| Formula | Symmetry | System | Functional | Remark | Result |
|---|---|---|---|---|---|
| monoclinic indium gallium aluminum antimonide (In$_2$GaAl$_2$Sb$_5$) | Cm | (001) biaxial strain, ε = -1.5% | vdW-DF2 | - | energy relative to the unstrained cell 3.301 meV/atom; mean in-plane stress, positive in tension -0.994 GPa |
| Ge2C3 | R3m | at 2 GPa | DFT-LDA | - | calculated band gap 0.00 eV |
| In2GaAlO6 | P-6m2 | - | SevenNet-l3i5+D3(BJ) (machine-learned potential) | without LO-TO splitting | highest zone-center phonon 692 cm⁻¹ |
| monoclinic TiSiO$_4$ | C2 | ε$_{biax}$ = +2% in the (010) plane, all other strains zero | DFT (PBEsol) | - | calculated band gap 3.43 eV |
| monoclinic hafnium zirconium titanium silicide (HfZrTi$_2$Si$_8$) | Cm | P = 8 GPa | DFT-LDA | - | calculated band gap 0.00 eV |
| monoclinic Ta$_2$Nb$_2$Si$_3$Ge | Pm | - | DFT (PBEsol) | - | lattice constant a 4.917 Å; lattice constant b 3.230 Å; lattice constant c 8.000 Å; density 9.207 g/cm³; mean distance to the nearest neighbour 2.647 Å; β of the conventional cell 90.01 ° |
| FeCoNi | I4mm | - | DFT-LDA | - | density of states within about 0.2 eV of the Fermi level 1.160 states/eV per atom; mean Fermi velocity 2.614 10⁵ m/s; spin polarisation near the Fermi level -64.40 %; largest spin moment on one atom 2.423 μB |
| cubic Mo-Co-Ir compound Mo$_6$CoIr | Pm$\bar{3}$ | (111) biaxial strain, ε = +0.75% | PW91 | - | magnetic moment 0.22 μB per atom |
| NaICl2 | R-3m | - | PBEsol+D3(BJ) | - | electron effective mass 0.87 electron masses |
| GaAl2AsSb2 | Pm | - | SCAN | - | calculated smallest direct gap 0.590 eV |
| Sb$_2$SeTe$_2$ | - | 2D slab, +2% equibiaxial in-plane strain | DFT (PBE) | doubtful | electron affinity 4.50 eV |
| tetragonal LiBGeO$_4$ | I$\bar{4}$ | - | DFT (PBEsol) | - | formation energy -2.16 eV per atom |